{"formula": "Hf2Os2Pd2Ti(001) surface", "sg": "I4/mmm, no. 139", "xc": "DFT (r2SCAN)", "remark": "on (001), O next to Pd, H to Hf and Pd", "r2SCAN dissociative adsorption energy of H2O (adjacent fragments) [eV]": -0.31}
{"formula": "F32Ga6In8MoSi", "sg": "C2/m, no. 12", "xc": "DFT (r2SCAN)", "maximum local moment m_max [μB]": 2.06, "magnetization [T]": 0.00, "magnetic energy difference ΔE = E_other − E_FM (lowest-energy other order) [meV per magnetic atom]": -1}
{"formula": "Co2GaGe2", "sg": "P-3m1", "xc": "DFT-PBEsol", "atomic volume [Å³ per atom]": 13.4}
{"formula": "NO5SiY3", "sg": "Cmc2_1, no. 36", "xc": "DFT (r2SCAN)", "net spin moment [Bohr magnetons per atom]": 0.00}
{"formula": "Co4Fe3Mn", "sg": "R-3m, no. 166", "xc": "DFT (r2SCAN)", "rms group velocity of electrons at the Fermi energy [10⁵ m/s]": 8.47, "plasma frequency ω_p along a [eV]": 5.07, "plasma frequency ω_p along b [eV]": 5.07, "plasma energy along the c direction [eV]": 5.46}
{"formula": "r-BN", "sg": "R3m", "case": "(0001) surface", "xc": "DFT (r2SCAN)", "surface formation energy [J m-2]": 0.06}
{"formula": "Ge2Sb2Y5", "sg": "Cmce, no. 64", "xc": "r2SCAN+rVV10", "remark": "the magnetic order is undecided", "net spin moment [Bohr magnetons per atom]": 0.00}
{"formula": "Al4KN3O2(001) surface", "sg": "P-4m2, no. 115", "xc": "DD-RSH-CAM, as a correction to r2SCAN+rVV10", "DD-RSH-CAM ionization potential [eV]": 2.14, "EA (DD-RSH-CAM) [eV]": -4.44}
{"formula": "Ta3NbN4", "sg": "P-62m", "xc": "DFT (r2SCAN)", "ρ [g cm⁻³]": 12.63, "energy above the convex hull of competing phases [meV/atom]": 0, "cohesive energy E_c [eV atom⁻¹]": 7.54, "D(E_F) [per eV per atom]": 0.09}
{"formula": "Ba2OTe", "sg": "P4/nmm, no. 129", "xc": "the study of doping limits (r2SCAN+rVV10, against HSE06's band edges)", "upper limit of the Fermi level under n-type doping, measured down from the CBM [eV]": -1.08, "p-type pinning level E_pin − E_VBM [eV]": 0.22}
{"formula": "BeS", "sg": "Cc, no. 9", "xc": "DFT (r2SCAN)", "atomic volume [Å³ per atom]": 15.3}
{"formula": "CN2SrZr2", "sg": "P-3m1, no. 164", "xc": "DFT (r2SCAN)", "net spin moment [Bohr magnetons per atom]": 0.00}
{"formula": "Cl2O2U", "sg": "Pnma, no. 62", "xc": "r2SCAN+rVV10", "formation enthalpy [eV atom⁻¹]": -2.65, "experiment": "formation enthalpy = -1243.6 kJ/mol (single crystal, 298.15 K, solution calorimetry)"}
{"formula": "C5Hf2Ta4", "sg": "R-3m, no. 166", "xc": "DFT (r2SCAN)", "formation enthalpy [eV atom⁻¹]": -0.85}
{"formula": "Mo14N21Rb4", "sg": "P-6, no. 174", "xc": "DFT-PBEsol", "ρ [g cm⁻³]": 6.70, "energy above the convex hull of competing phases [meV/atom]": 40, "D(E_F) [per eV per atom]": 0.43}
{"formula": "enargite-type Cu3PSe4", "xc": "DFT (r2SCAN)", "ρ [g cm⁻³]": 5.47, "energy above the convex hull of competing phases [meV/atom]": -18, "cohesive energy E_c [eV atom⁻¹]": 3.35}
{"formula": "NaAcOTe", "sg": "P4/nmm", "xc": "r2SCAN+rVV10", "formation enthalpy [eV atom⁻¹]": -2.44}
{"formula": "S3O9", "sg": "R3m", "xc": "hybrid DFT (HSE06)", "computed energy gap [eV]": 7.52}
{"formula": "In2Se", "sg": "R-3m, no. 166", "xc": "r2SCAN+rVV10", "formation enthalpy [eV atom⁻¹]": -0.35}
{"formula": "Co2Ni2Zn", "sg": "I4/mmm", "case": "(001) surface", "xc": "RPBE", "RPBE-calculated oxygen adsorption energy ΔE_O* [eV]": 0.89}
{"formula": "AlAs2CsLi2", "sg": "Ibam, no. 72", "xc": "r2SCAN+rVV10", "atomic volume [Å³ per atom]": 23.1}
{"formula": "PdTe15Zn15(010) surface", "sg": "Pmn2_1, no. 31", "xc": "DFT (r2SCAN)", "ionization potential (IP) [eV]": 4.98}
{"formula": "NaPd6Th(101) surface", "sg": "P4/mmm, no. 123", "xc": "DFT (r2SCAN)", "work function φ [eV]": 3.74}
{"formula": "spinel Cr2CuSe4", "xc": "DFT (r2SCAN)", "maximum local moment m_max [μB]": 2.86, "magnetization [T]": 0.44, "spin polarization ratio at the Fermi energy (absolute value) [%]": 52, "magnetic energy difference ΔE = E_other − E_FM (lowest-energy other order) [meV per magnetic atom]": 38, "experiment": "ordered moment = 2.8079 μB (spinel, for Cr, 4.2 K, B site), saturation moment per atom = 0.706 μB (normal spinel)"}
{"formula": "IrO3", "sg": "Pnna, no. 52", "xc": "DFT (r2SCAN)", "formation enthalpy [eV atom⁻¹]": -0.56}
{"formula": "Ge2SiVW4(001) surface", "sg": "I4/mcm, no. 140", "xc": "DFT (r2SCAN)", "surface formation energy [J m-2]": 2.19}
{"formula": "In4LaNaNi4(100) surface", "sg": "P2/m, no. 10", "case": "spin-restricted", "xc": "DFT-PBEsol", "surface formation energy [J m-2]": 0.57}
{"formula": "SnSi9", "sg": "I-4", "case": "start: r²SCAN", "xc": "G0W0 from r2SCAN", "smallest direct energy gap from single-shot GW with r²SCAN orbitals and eigenvalues [eV]": 1.86, "energy difference between the lowest direct and fundamental quasiparticle gaps (G₀W₀, r²SCAN starting point) [eV]": 0.61}
{"formula": "BaLu2S4", "sg": "Pnma, no. 62", "xc": "hybrid DFT (HSE06)", "computed minimum vertical gap between the valence and conduction bands [eV]": 2.56}
{"formula": "CsFO5Ta2", "sg": "I-4m2, no. 119", "xc": "DFT (r2SCAN)", "ρ [g cm⁻³]": 6.75, "energy above the convex hull of competing phases [meV/atom]": -23, "cohesive energy E_c [eV atom⁻¹]": 6.65}
{"formula": "ordered In0.25Al0.75N(111) surface", "sg": "P-43m, no. 215", "xc": "DFT (r2SCAN)", "remark": "may be polar", "surface formation energy [J m-2]": 3.02}
{"formula": "AuIn2", "sg": "Fm-3m", "case": "interstitial H", "xc": "DFT (r2SCAN)", "remark": "sensitive to the k-mesh", "single-atom hydrogen binding energy in the host [eV]": -0.99}